Calculated properties

- Ca<sub>5</sub>Sn<sub>2</sub>Sb (space group I4/mcm, #140), neutral O interstitial, 32-atom cell, chemical potentials of the pure elements: r2SCAN energy of formation -6.01 eV
- wurtzite-derived Mg<sub>2</sub>SbN<sub>3</sub>: HSE06 calculated electronic band gap 2.76 eV
- La<sub>3</sub>Sc<sub>2</sub>Ge<sub>3</sub> (space group P6<sub>3</sub>/mcm, #193), Lu atom occupying a Sc lattice site, 1 in every 8 substituted: PBEsol substitutional energy 0.04 eV
- YScAgCu (space group P4mm, #99): r2SCAN a 3.396 angstrom, unit-cell edge length c 7.023 angstrom, crystal density 6.260 g/cc, average nearest-neighbor distance ⟨d<sub>NN</sub>⟩ 2.889 angstrom, shortest interatomic distance 2.793 angstrom
- L12 Pt3Ag (space group Pm-3m), Si substituting for Ag, 1 in 8: r2SCAN a 3.956 angstrom, average nearest-neighbor distance at the 12-coordinate dopant site 2.740 angstrom, volume change per atom -0.862 %
- Hf<sub>2</sub>S<sub>2</sub>SeTe (space group P1, #1), neutral Li interstitial, 24-atom cell, chemical potentials of the pure elements: optB88-vdW (remark: doubtful: it includes the strain energy of another functional's geometry) energy of formation -1.38 eV
- tantalum(IV) sulfide (space group R-3m, #166), Sc atom occupying a Ta lattice site, 8.33% Sc doping: rVV10 (remark: doubtful: the cells may differ in a second way, such as a distortion that only some of them made, so their differences needn't come from the stated change) DOS within ~0.4 eV of E<sub>F</sub> 0.345 states/eV per atom
- In<sub>5</sub>Al(100) surface (space group Cmmm, #65), film thickness 10.1 Å: HSEsol (remark: doubtful) DOS within ~0.2 eV of E<sub>F</sub> 0.329 states/eV per atom
- Ca3Mg4Ge4 (space group C2/m): HSE06 DOS within ~0.4 eV of E<sub>F</sub> 0.097 states/eV per atom
- MgIrZn (space group C2/m): r2SCAN DOS within ~0.4 eV of E<sub>F</sub> 0.520 states/eV per atom
- Cd<sub>5</sub>BeS<sub>3</sub>Te<sub>3</sub> (space group Cm, #8): r2SCAN50 calculated electronic band gap 3.98 eV
- CaIr2In7 (space group I4/mmm): vdW-DF3-opt2 DOS within ~0.4 eV of E<sub>F</sub> 0.509 states/eV per atom
- yttrium hexaboride (space group Pm-3m, #221), Se atom occupying a B lattice site, 1 in every 24 substituted: SevenNet-0 (machine-learned potential) substitutional energy 1.56 eV
- Au2Ag3In2 (space group C2/m): PBEsol lowest zone-centre optic mode frequency (negative when imaginary) 51.87 cm-1
- TiTaC2 (space group P-3m1): LDA (remark: doubtful: it includes the strain energy of another functional's geometry) formation enthalpy -0.79 eV per atom
- HfTa<sub>5</sub>C<sub>6</sub> (space group C2/m, #12), neutral C self-interstitial, 36-atom cell, chemical potentials of the pure elements: SG4 (remark: doubtful: it includes the strain energy of another functional's geometry) energy of formation 4.80 eV
- In<sub>3</sub>Ga<sub>5</sub>P<sub>2</sub>As<sub>6</sub> (space group P1, #1), Si atom occupying an In lattice site (site 3 of 3), 1 in every 6 substituted: PBEsol (remark: doubtful) substitutional energy 0.65 eV
- YSc3Al4N8 (space group Cm), P substituting for N (site 5 of 8), 3.12% P: r2SCAN+D3(BJ)-ATM (remark: doubtful: the cell isn't fully relaxed) calculated largest energy gap near the Fermi level 1.441 eV, calculated HOMO-LUMO gap 1.441 eV
- MoCr<sub>2</sub>(10-10) surface (space group P6<sub>3</sub>/mmc, #194), film thickness 8.2 Å: r2SCAN (remark: doubtful: the cells may differ in a second way, such as a distortion that only some of them made, so their differences needn't come from the stated change) average nearest-neighbor distance ⟨d<sub>NN</sub>⟩ 2.361 angstrom, film thickness (nucleus to nucleus) 6.970 angstrom, shortest interatomic distance 2.021 angstrom
- Hf<sub>5</sub>Te<sub>8</sub> (space group C2/m, #12): MACE-MPA-0 (machine-learned potential) formation enthalpy -0.82 eV per atom
- palladium (space group Fm-3m, #225), substitutional Pt impurity, 1 in every 27 substituted: vdW-DF-cx (remark: doubtful: it includes the strain energy of another functional's geometry) substitutional energy -0.09 eV
- BiAlB<sub>2</sub>O<sub>6</sub> (space group C2, #5), F atom occupying an O lattice site (site 2 of 3), 1 in every 24 substituted: PBEsol a 7.168 angstrom, unit-cell parameter b 6.020 angstrom, unit-cell edge length c 7.034 angstrom, average distance from the dopant site to its nearest neighbor 1.480 angstrom, volume change per atom 2.499 %
- Ti3AuN2 (space group P63/mmc), neutral Ti-on-Au antisite, 48-atom cell, from the pure elements: r2SCAN+SOC (remark: doubtful: it includes the strain energy of another functional's geometry) energy of formation 0.20 eV
- MgTiN<sub>2</sub> (space group Pnma, #62): HSE06 calculated electronic band gap 1.67 eV
- K2HfHF5 (space group Amm2): r2SCAN (remark: doubtful: two programs disagree under PBEsol) S-wave velocity of the polycrystalline material 2.458 km/s
- lithia (space group Fm-3m, #225), P atom occupying an O lattice site, 1 in every 16 substituted: r2SCAN+D3(BJ) substitutional energy 7.93 eV
- MnNiCl<sub>6</sub> (space group P-31m, #162): r2SCAN+rVV10 maximum atom-resolved spin moment 2.943 μB
- MgIr<sub>2</sub>In(110) surface (space group Fm-3m, #225), film thickness 4.5 Å: HSE06 (remark: doubtful) DOS within ~0.2 eV of E<sub>F</sub> 0.543 states/eV per atom
- La<sub>3</sub>Y<sub>2</sub>LuO<sub>9</sub> (space group P3m1, #156), N atom occupying an O lattice site (next to 2 La, 1 Lu and 1 Y), 3.7% N doping: r2SCAN net magnetic moment of the simulation cell (spin only) 1 μB, maximum atom-resolved spin moment 0.752 μB
- Pd2O3 (space group Cmmm), neutral C interstitial, 30-atom cell, Pd-rich: PBEsol energy of formation 1.88 eV
- Ta<sub>2</sub>MoGa<sub>2</sub>(100) surface (space group P4/mbm, #127), film thickness 6.7 Å: PET-OMAD-S (machine-learned potential) surface formation energy 2.58 J m-2
- black P (space group Cmce), N substituting for P, 1 in 24: r2SCAN+D3(BJ) substitutional energy 0.73 eV